HSE06 predicts that an O vacancy with added F near the interface of La-doped HfO2/SiO2 on Si(001) (0.2 Å into the amorphous HfO2 from interface 2, the first interface of SiO2 with HfO2) (remark: one site in one model; includes a wider rearrangement of the stack; a lower structure may be missing; not checked against measurements) has a binding energy (positive if bound) relative to interstitial F 4.0 Å into the amorphous HfO2 (Fermi level at the VBM of Si) of 0.38 eV, a binding energy (positive if bound) relative to interstitial F 4.0 Å into the amorphous HfO2 (Fermi level at mid-gap of Si) of 0.38 eV and a binding energy (positive if bound) relative to interstitial F 4.0 Å into the amorphous HfO2 (Fermi level at the CBM of Si) of 0.38 eV.